[TASK on r2SCAN geometries] GaN (P63mc) at a doping level of 2.7×10²¹ cm⁻³ (6.25% substitution of Ga by Zr), periodic dopants in the neutral charge state, lattice vectors of the r2SCAN-relaxed undoped host, spin-orbit effects omitted (remark: not checked against measurements; dopant states pin the Fermi level, so the carrier count is an estimate): mean energy of the third-lowest majority-spin Zr d level in the conduction band (above the valence band edge) = 5.32 eV, bottom of the third-lowest majority-spin Zr d level in the conduction band (above the valence band edge) = 4.41 eV, top of the third-lowest majority-spin Zr d level in the conduction band (above the valence band edge) = 6.30 eV, filling of the third-lowest majority-spin Zr d level in the conduction band = 3 %, share on Zr of the third-lowest majority-spin Zr d level in the conduction band = 48 %